Computed values

A Ga atom (bonded to 4 O; 3.50 Å from the defect) at interstitial H (charge -1; as H on metal; nearest metals Ga at 1.7 Å, Ga at 1.8 Å, Ga at 2.7 Å, Ga at 3.2 Å and Ga at 3.2 Å) in amorphous indium-gallium oxide (1:5 In:Ga) was studied in LAK on r2SCAN geometries (remark: such values missed their lab check; a learned potential made the glass; usually not the lowest form at this charge), where its ⁷¹Ga quadrupole coupling constant (C_Q) equals 18.2 MHz.
gaseous Ga(NHMe) (name: (methylamido)gallium) was studied in binary-encounter-Bethe (BEB) theory on Hartree-Fock orbitals with an ωB97M-V threshold (remark: this method missed its lab check), where its maximum of the total ionization cross section σ_ion(E) for electron collisions equals 8.95 Å².
Ru on Pb's site in rock-salt PbSe (space group Fm-3m) was studied in r2SCAN+rVV10 with HSE06 band edges (remark: this method missed its lab check on levels), where its zero-phonon energy for hole capture at a centre of charge 0 equals 0.50 eV, its reorganisation energy λ for hole capture by a centre of charge 0 equals 0.15 eV and its PL band width W(300 K) for hole capture by the 0 state equals 0.21 eV.
the gas-phase abstraction Ti(CH3)Cl3 + Cl → Ti(CH2)Cl3 + HCl was studied in ωB97M-V//ωB97X-D3(BJ) (remark: this method missed its lab check on activation energies), where its activation enthalpy at 298 K relative to the separated reactants on the doublet surface equals 0.5 kJ mol⁻¹.